Calculated properties

Calculations on an ordered monolayer of the thiol C12H26S (R-SH → RS* + H*, R = dodecyl, H* on a surface anion) on bare monoclinic WO3(001) with r²SCAN+rVV10 on rev-vdW-DF2 geometries (remark: this kind of calculation missed its lab check; at one density or more, protons moved, so the layer isn't quite the equation's product) yield an energetically most favourable coverage on a per-molecule basis, of 1.84 and 3.69 of 3.69 molecules/nm².
With r²SCAN+rVV10 on rev-vdW-DF2 geometries, we obtain for an ordered monolayer of the sulfonic acid C12H26O3S (R-SO3H → RSO3* + H*, R = dodecyl, H* on a surface anion) on unmodified HfO₂(001) in the monoclinic phase (remark: this kind of calculation missed its lab check; at one density or more, includes a rearrangement of the surface) an energetically most favourable coverage on a per-molecule basis, of 2.53 and 3.79 of 2.53 molecules/nm².
With optB88-vdW on rev-vdW-DF2 geometries, we obtain for an ordered monolayer of the alcohol C8H18O (R-OH → RO* + ½ H2, R = octyl) on bare (110)-oriented tungsten surface (remark: this kind of calculation missed its lab check) a surface density that minimises the energy per adsorbed molecule (3.54, 4.04 and 4.72 compared) of 3.54 molecules/nm².
Calculations on an ordered monolayer of the carboxylic acid C7H6O2 (R-COOH → RCOO* + ½ H2, R = phenyl) on bare (111)-oriented copper surface with r²SCAN+rVV10 on rev-vdW-DF2 geometries (remark: this kind of calculation missed its lab check) yield a surface density that minimises the energy per adsorbed molecule (3.64, 4.55 and 5.21 compared) of 4.55 molecules/nm².
Calculations on an ordered monolayer of C6H6O (R-OH → RO* + H*, R = phenyl, H* on a surface anion) on bare Cu2O(111) with BEEF-vdW on rev-vdW-DF2 geometries (remark: this kind of calculation missed its lab check; a non-stoichiometric surface may be more stable; at one density or more, not every molecule is bonded to the surface; at one density or more, protons moved, so the layer isn't quite the equation's product; at one density or more, includes a rearrangement of the surface) yield an energetically most favourable coverage on a per-molecule basis, of 3.23 and 4.84 of 3.23 molecules/nm².
Calculations on an ordered monolayer of the silanetriol C8H20O3Si (O-H* + R-Si(OH)3 → O-Si(OH)2R* + H2O, R = octyl) on OH-covered (0001) face of α-Al₂O₃ bearing 15.3 bridging OH groups per square nanometre with BEEF-vdW on rev-vdW-DF2 geometries (remark: this kind of calculation missed its lab check; the silanes aren't cross-linked) yield an energetically most favourable coverage on a per-molecule basis, of 3.41 and 5.11 of 3.41 molecules/nm².
Calculations on an ordered monolayer of the thiol C12H26S (R-SH → RS* + ½ H2, R = dodecyl) on bare (110)-oriented molybdenum surface with BEEF-vdW on rev-vdW-DF2 geometries (remark: this kind of calculation missed its lab check) yield a surface density that minimises the energy per adsorbed molecule (3.58, 4.09 and 4.77 compared) of 3.58 molecules/nm².
Calculations on an ordered monolayer of the thiol C12H26S (R-SH → RS* + ½ H2, R = dodecyl) on bare Ta(110) with BEEF-vdW on rev-vdW-DF2 geometries (remark: this kind of calculation missed its lab check) yield a surface density that minimises the energy per adsorbed molecule (3.72, 4.35 and 5.21 compared) of 4.35 molecules/nm².
Calculations on an ordered monolayer of the thiol C10H5F17S (R-SH → RS* + H*, R = 1H,1H,2H,2H-perfluorodecyl, H* on a surface anion) on adsorbate-free anatase TiO₂(101) with optB88-vdW on rev-vdW-DF2 geometries (remark: this kind of calculation missed its lab check; at one density or more, protons moved, so the layer isn't quite the equation's product) yield a surface density that minimises the energy per adsorbed molecule (2.07, 2.58 and 3.45 compared) of 2.58 molecules/nm².
Calculations on an ordered monolayer of the carboxylic acid C3H6O2 (R-COOH → RCOO* + ½ H2, R = ethyl) on bare (0001)-oriented ruthenium surface with rev-vdW-DF2 (remark: this kind of calculation missed its lab check) yield a surface density that minimises the energy per adsorbed molecule (3.97, 4.54 and 5.29 compared) of 4.54 molecules/nm².
With r²SCAN+rVV10 on rev-vdW-DF2 geometries, we obtain for an ordered monolayer of the sulfonic acid C18H38O3S (R-SO3H → RSO3* + ½ H2, R = octadecyl) on bare (0001)-oriented cobalt surface (remark: this kind of calculation missed its lab check) a surface density that minimises the energy per adsorbed molecule (3.17, 3.81 and 4.76 compared) of 4.76 molecules/nm².
With BEEF-vdW on rev-vdW-DF2 geometries, we obtain for an ordered monolayer of the phosphonic acid C18H39O3P (R-PO(OH)2 → RPO3H* + H*, R = octadecyl, H* on a surface anion) on unmodified ZrO₂(-111) in the monoclinic phase (remark: this kind of calculation missed its lab check; at one density or more, a proton has passed between the heads, so the equation gives their average form; at one density or more, protons moved, so the layer isn't quite the equation's product) an energetically most favourable coverage on a per-molecule basis, of 2.25 and 4.51 of 2.25 molecules/nm².